Simulation summary

formula & space group & theory & theoretical lowest direct bandgap [eV] & expt. \\
\hline
BrFr6IS2 & P-6m2, hexagonal & r2SCAN+D4 & 1.854 & - \\
SnSe2 (tin(IV) selenide) & R-3m, rhombohedral & HSE06+D3(BJ) & 1.237 & SnSe2 (CdI2 type (C6), P-3m1): smallest direct gap 1.62 eV (direct transition, optical absorption) \\